Calculated properties

Task: estimate the SevenNet-l3i5 (machine-learned potential) result for Ge₃Sn₃Pb₂ (No. 5) (remark: doubtful: the cell and its end members may not have kept one structure).
Answer: mixing enthalpy with respect to Fmm2 Ge₃Sn₅ and Fmm2 Ge₃Pb₅ 21.05 meV per atom